Calculated properties

At the MACE-MPA-0 (machine-learned potential) level, B5Al3PSb7 (Pmm2) (-2.4% uniaxial strain along [100], other dimensions held) shows a strain energy of 5.353 meV per atom and a uniaxial stress (tension positive) of -3.442 GPa.